First-principles data

amorphous SiO2 with 4.1 OH per nm², etch step (*O)SiF3 + HF(g) + iPrOH(g) → *OH + CH3(CH(CH3)(OH))(g) + SiF4(g) (HF breaking the last Si-O back bond, with iPrOH as the proton's relay; once the site has reacted with 2 HF), at the Si that starts bonded to F at 1.56, F at 1.57, F at 1.57 and O at 1.60 Å, whose 1.60 Å bond breaks, 1.45 nm² cell | RPBE//r2SCAN+rVV10 (remark: not checked against measurements; one patch of a glass that a learned potential made; one site of one small amorphous model; the surface is metastable, as it has a lower form) | ΔE_ads of the co-adsorbed reactant pair (negative if favorable): -0.40 eV | ΔE (separated reactants → separated products): -0.48 eV | reaction energy from separated reactants to adsorbed products: -0.14 eV | ΔE for desorbing both volatile reaction products: -0.34 eV
(0001)-oriented beta-Si3N4 with surface concentrations of 6.0 NH2/nm2 and 6.0 NH/nm2, reaction N-W(NtBu)2(NMe2)* + NH3 + NH3 → N-W(NtBu)2(NH2)* + HNMe2 + NH3 (co-reactant's ligand exchange; following N-H* + W(NtBu)2(NMe2)2 → N-W(NtBu)2(NMe2)* + HNMe2; the grafted W is bonded to one NH of the surface), periodic cell with a 1.50 nm² cross section | RPBE//r2SCAN+rVV10 (remark: not checked against measurements) | pre-reaction co-adsorption energy of both molecules, negative if bound: -0.05 eV | ΔE_rxn (separated reactants → separated products): -0.02 eV | ΔE from infinitely separated reactants to infinitely separated products for the best of the sites tested: -0.13 eV | reaction energy from isolated reactants to adsorbed products (before desorption): 1.68 eV | joint desorption energy of the two gaseous products: -1.70 eV
(111) surface of germanium with every outermost atom terminated by a single hydrogen atom, etch step (*Ge)SiCl3 + HF(g) + H2O(g) → *GeH + H2O(g) + SiCl3F(g) (HF breaking the last Si-Ge back bond, with H2O as the proton's relay), periodic slab with a lateral area of 1.25 nm² | RPBE//r2SCAN+rVV10 (remark: not checked against measurements) | ΔE_ads of the co-adsorbed reactant pair (negative if favorable): -0.26 eV | ΔE (separated reactants → separated products): -1.26 eV | reaction energy from separated reactants to adsorbed products: -1.06 eV | ΔE for desorbing both volatile reaction products: -0.20 eV